| crystal | symmetry | system | method | remark | anisotropic ¹⁹⁵Pt hyperfine coupling constant b (A∥ = a + 2b) [MHz] |
|---|---|---|---|---|---|
| diamond cubic elemental silicon | - | substitutional Pt atom, charge +1, spin 1/2, about C3v symmetry, nucleus: Pt with 4 Si at 2.36 to 2.37 Å, part of the defect, 2.37 Å from the atom with the most spin | HSE06 | transition-metal guests' couplings missed their lab check; the orbital term is left out, and may be large | 290 |
| InGaZnO4 | P2/m | Pt on Ga's site, Ga and Zn ordered in rows, charge +2, spin 1/2, about C1 symmetry, nucleus: Pt with 5 O at 1.85 to 2.03 Å, part of the defect and with the most spin | r²SCAN on HSE06 geometries | transition-metal guests' couplings missed their lab check; the orbital term is left out, and may be large; in a test radical the isotropic part was over 25% off the all-electron value | -212 |
| wurtzite ZnO | P63mc | Pt on Zn's site, charge +1, spin 1/2, about Cs symmetry, nucleus: Pt with 5 O at 2.03 to 2.21 Å, part of the defect and with the most spin | PBEsol on HSE06 geometries | transition-metal guests' couplings missed their lab check; the orbital term is left out, and may be large | 193 |